Simulation summary

Sr7In3N2 (Cmmm), (041) surface by r2SCAN => surface energy σ 0.60 J/m2